| Formula | Case | Functional | Remark | Change in adsorption energy from the clean surface (positive if weaker) [eV] |
|---|---|---|---|---|
| NH₂ on C₆H₆-precovered Mo(110) (1.7 C₆H₆/nm²) | 1.75 nm² cell | rev-vdW-DF2 | this method missed its lab check on clean surfaces; the clean surface's cell may differ in width | 0.08 |
| NH₃ on Ru(0001) at an initial Cp coverage of 1.3 nm⁻² | 1.59 nm² cell | optB88-vdW//rev-vdW-DF2 | the same calculation in rev-vdW-DF2 missed its lab check on clean surfaces; the clean surface's cell may differ in width | 0.16 |
| adsorbed H atom on CO-precovered Rh(111), CO precoverage 5.7 × 10¹⁴ cm⁻² | 1.57 nm² cell | RPBE//rev-vdW-DF2 | the same calculation in rev-vdW-DF2 missed its lab check on clean surfaces; the clean surface's cell may differ in width | -0.06 |
| CH₂CH on CH-precovered Ir(111) (7.8 CH/nm²) | 1.03 nm² cell | RPBE//rev-vdW-DF2 | the same calculation in rev-vdW-DF2 missed its lab check on clean surfaces; an adsorbed state may be short-lived | 0.57 |